First-principles data

Crystal & System & Functional & Remark & Result \\
\hline
dissociative ionization of gas-phase RuI(CO)$_{2}$ by electron impact to give Ru(CO)$_{2}$⁺ + I + 2e⁻ & - & B2GP-PLYP-D3(BJ)//ωB97X-D3(BJ) & not checked against measurements & 0 K thermochemical limit for the reaction 10.49 eV \\
conversion of surface-bound Me-amd and N$_{2}$H$_{4}$ into surface-bound HMe-amd and NH$_{2}$NH on ruthenium (10$\bar{1}$5) & HMe-amd: N,N'-dimethylacetamidine, Me-amd: N,N'-dimethylacetamidinate & harmonic transition-state theory on rev-vdW-DF2 & this method missed its lab check on barriers & log10 k$_{fwd}$ (s⁻¹ per site, unit coverages) at 200 °C 3.1; log10 k$_{fwd}$ (s⁻¹ per site, unit coverages) at 300 °C 4.5; log10 k$_{fwd}$ (s⁻¹ per site, unit coverages) at 400 °C 5.5; log10(k$_{rev}$/s⁻¹) at 300 °C, per site at unit coverages 5.2 \\